{"formula": "vacancy of W beside O on Se's site in free-standing monolayer 2H-WSe2", "xc": "dielectric-dependent range-separated hybrid r²SCAN", "highest stable charge [e]": 1, "lowest stable charge [e]": -2}
{"formula": "amorphous InGaZnO4 (a-InGaZnO4)", "case": "O atom (bonded to 1 In and 3 Zn; 2.42 Å from the defect) at an O vacancy (charge 0; the missing O was bonded to 2 In and 1 Zn; nearest metals In at 1.8 Å, In at 1.8 Å, Zn at 2.9 Å, Zn at 3.4 Å and Ga at 3.6 Å)", "xc": "r2SCAN", "remark": "not checked against measurements; a learned potential made the glass; with the core hole its sign may differ", "initial-state O 1s binding-energy shift (relative to its element's mean in the defect-free film) [eV]": -0.57, "initial-state O 1s binding-energy shift (relative to the same atom without the defect) [eV]": 0.45}
{"formula": "gaseous Ni(CH3C(O)CHC(CH2)O)(acac)", "case": "acac: acetylacetonate", "xc": "PW6B95-D3(BJ)//ωB97X-D3(BJ)", "remark": "a ground state's spin is unsure", "energy of the doublet relative to the quartet [kJ/mol]": -0.6}
{"formula": "N_O near the a-HfO2/a-In3GaZn2O8 interface", "case": "in the amorphous In3GaZn2O8, 6.4 Å away from interface 1", "xc": "TASK", "remark": "one site in one model; a metastable level in HSE06; the glass itself may hold the carrier; the same calculation in HSE06 missed its lab check", "transition level above valence band of amorphous In3GaZn2O8 (0/-1) [eV]": 0.81}
{"formula": "gaseous Mo(C2H4)", "case": "name: (ethylene)molybdenum", "xc": "B2GP-PLYP-D3(BJ)//ωB97X-D3(BJ)", "remark": "not checked against measurements; a ground state's spin is unsure", "adiabatic electron affinity [eV]": 0.45, "anion vertical detachment energy [eV]": 0.45}
{"formula": "SiHCH2CHCH2 on the Si-terminated (111) surface of NiSi2", "xc": "r²SCAN+rVV10//rev-vdW-DF2", "remark": "the same calculation in rev-vdW-DF2 missed its lab check", "formation energy (against CH4(g), SiH4(g) and H2(g)) [eV]": 1.85}
{"formula": "a free-standing (001) film of 6 cation layers cut from polar orthorhombic (Pca21) ZrO2", "case": "polar axis c, with 2 HF taken up on each face per 27 Å² cell, faces named by its polarization as cut", "xc": "HSE06 on r²SCAN+rVV10 geometries", "remark": "not checked against measurements", "energy of the crystal that it was cut from relative to the bulk monoclinic (P21/c) phase [meV per cation]": 62.7}
{"formula": "thiophene adsorbed on β-Si3N4(0001) with 6.0 NH2 and 6.0 NH per nm²", "case": "non-dissociative adsorption, θ = 0.67 nm⁻²", "xc": "r²SCAN+rVV10", "shortest nonbonded distance from adsorbate S to surface H [Å]": 2.93}